Simulation summary

SnGe9Si6 (space group F-43m), (311) surface
functional: r2SCAN meta-GGA
specific surface energy: 1.23 J/m^2

Pt9Au5GeB2 (space group No. 157)
functional: DFT-LDA
formation energy: -0.11 eV/atom

Tb6Mg23 (space group No. 225), silicon in an interstitial position (Si_i)
functional: r2SCAN meta-GGA
remark: 4f moments left out
Si binding energy (one added atom): 2.40 eV
effective volume of one added silicon atom: 11.2 Å³
Δμ_tot of the cell upon incorporation of a single Si atom: 0.00 μ_B

Cu2SiSe3 (space group No. 9)
functional: HSE06 hybrid DFT
computed band gap E_g: 1.50 eV

LaAgO2 (space group No. 166)
functional: r2SCAN, without spin-orbit coupling, over all directions
electron effective mass: 0.83 m_e

CaMnFeO4 (space group P-6)
functional: r2SCAN+U
computed band gap E_g: 0.81 eV

Cu2BeSiSe4 (space group I-4)
functional: a search for surface states (r2SCAN)
remark: a learned potential puts a cut that couldn't be used 0.06 J/m² lower
computed part of the energy gap E_g taken up by surface states: 1.52 eV
computed in-gap extent of occupied surface states above the bulk VBM: 0.19 eV
computed extension of empty surface states into the gap from the conduction band edge: 1.33 eV

Cs3Ga2AlTe6 (space group No. 15)
functional: r2SCAN+rVV10
formation energy: -0.91 eV/atom

Be2Si2C3 (space group No. 137)
functional: r2SCAN+rVV10
magnetization M: 0.00 μB per atom

(10-1) Lu2GeO5 surface (space group No. 15)
functional: r2SCAN meta-GGA
specific surface energy: 1.06 J/m^2

Ba24CuSb7(BO3)8 (space group P-3m1)
functional: HSEsol
computed band gap E_g: 0.00 eV

Fe2MnSn (space group P4/mmm)
functional: r2SCAN meta-GGA
compression modulus: 93 GPa

BiZn6InSn4O6 (space group No. 8)
functional: r2SCAN+rVV10
magnetization M: 0.00 μB per atom

Ba2AgSb (space group No. 225)
functional: r2SCAN+rVV10
atomic volume: 35.2 Å^3/atom

(11-1) Li3BiZn2O6 surface (space group No. 12)
functional: r2SCAN meta-GGA
specific surface energy: 0.78 J/m^2

Fe3Co5 (space group Cmmm), (112) surface
functional: r2SCAN meta-GGA
specific surface energy: 2.77 J/m^2